Computed values

Formula & Space group & System & Theory & Remark & Result \\
\hline
CaPtAs & P-6m2 & neutral Ca vacancy, 24-atom cell & PBEsol & doubtful & density of states within about 0.4 eV of the Fermi level 0.447 states/eV per atom \\
Sc₁₂In₃Sn & P4/mmm & - & r2SCAN & doubtful: the average over energy may be far from the value at the Fermi level itself, and can even change the other way & density of states within about 0.4 eV of the Fermi level 1.465 states/eV per atom \\
Hf2RuGe2 & P4/mbm & - & rev-vdW-DF2 & - & density of states within about 0.4 eV of the Fermi level 0.391 states/eV per atom \\
D022 VAl₃ & - & Zr replacing Al (site 2 of 2), 3.7% Zr & LDA & - & density of states within about 0.4 eV of the Fermi level 0.427 states/eV per atom \\
MgLa₂Rh₄Si₃ & P-4m2 & neutral Rh on the Si site (5-fold site), 30-atom cell & HSE06 & - & density of states within about 0.4 eV of the Fermi level 0.402 states/eV per atom \\
YPd4P2 & P42/mnm & neutral Pd vacancy, 28-atom cell & PBEsol & - & density of states within about 0.4 eV of the Fermi level 0.577 states/eV per atom \\
Hf3Ti2Ge3 & P63/mcm & Sn substituting for Ge, 1 in 12 & PBEsol & - & density of states within about 0.4 eV of the Fermi level 0.571 states/eV per atom \\
BaPdTe & P-6m2 & neutral Te vacancy (site 2 of 2), 36-atom cell & PBEsol & - & density of states within about 0.4 eV of the Fermi level 0.206 states/eV per atom \\
Zr₂PtGa₃ & P6₃/mmc & neutral Zr vacancy, 36-atom cell & optB88-vdW & - & density of states within about 0.4 eV of the Fermi level 0.695 states/eV per atom \\
GdAuCu₄ & F-43m & Fe replacing Cu, 1 in 16 & HSE06 & - & density of states within about 0.4 eV of the Fermi level 0.352 states/eV per atom; spin polarisation near the Fermi level -11.79 %; net spin moment of the cell 32.22 μB; largest spin moment on one atom 7.119 μB \\
Y₂PtSi & Amm2 & neutral Si vacancy, 24-atom cell & HISS & - & density of states within about 0.4 eV of the Fermi level 0.365 states/eV per atom \\
Ta5Nb2MoC8 & C2/m & - & LDA & - & density of states within about 0.4 eV of the Fermi level 0.340 states/eV per atom \\
Zr3Co3Zn2Hg & Amm2 & - & PBEsol & - & density of states within about 0.4 eV of the Fermi level 0.820 states/eV per atom; spin polarisation near the Fermi level -2.00 %; shear modulus (Hill average) 46.86 GPa; Young's modulus (Hill average) 127.2 GPa; highest zone-centre vibration of the computed cell 244.7 cm⁻¹; largest spin moment on one atom 0.327 μB \\
Mg₂FeCo₃ & R-3m & Ga replacing Co, 1 in 12 & r2SCAN & - & density of states within about 0.4 eV of the Fermi level 0.645 states/eV per atom; spin polarisation near the Fermi level -47.08 %; largest spin moment on one atom 2.721 μB \\
Ta₃Al & Pm-3n & - & PBEsol & - & density of states within about 0.4 eV of the Fermi level 1.176 states/eV per atom \\
LaYAl₂ & Fm-3m & neutral Y on the La site, 32-atom cell & r²SCAN+SOC & - & density of states within about 0.4 eV of the Fermi level 0.413 states/eV per atom \\
Ti₅Ta₃N₄ & P4mm & - & r²SCAN+SOC & - & density of states within about 0.4 eV of the Fermi level 0.635 states/eV per atom \\
Mg₁₄GaSn & P4/mmm & - & r²SCAN-L & - & density of states within about 0.4 eV of the Fermi level 0.398 states/eV per atom \\
LaPt2Ga & Pnma & Pd substituting for Pt (5-fold site), 1 in 16 & PBEsol & - & density of states within about 0.4 eV of the Fermi level 0.506 states/eV per atom \\
CaZnIn₅ & P4/mmm & Na replacing Ca, 1 in 4 & HISS & - & density of states within about 0.4 eV of the Fermi level 0.371 states/eV per atom \\
Mo₅Al₃ & I4/mcm & - & vdW-DF3-opt2 & - & density of states within about 0.4 eV of the Fermi level 0.614 states/eV per atom \\
CoNi2Cu5 & Pm & neutral Ni-on-Co antisite, 32-atom cell & BEEF-vdW & - & density of states within about 0.4 eV of the Fermi level 0.815 states/eV per atom; spin polarisation near the Fermi level -44.11 %; net spin moment of the cell 7.767 μB; largest spin moment on one atom 1.685 μB \\
famatinite Cu3SbS4 & I-42m & Te substituting for Cu (site 1 of 2), 1 in 12 & r2SCAN & - & density of states within about 0.4 eV of the Fermi level 0.328 states/eV per atom \\
Ta₄WRu₃ & I4/mmm & Nb replacing Ta, 1 in 16 & HISS & - & density of states within about 0.4 eV of the Fermi level 0.467 states/eV per atom \\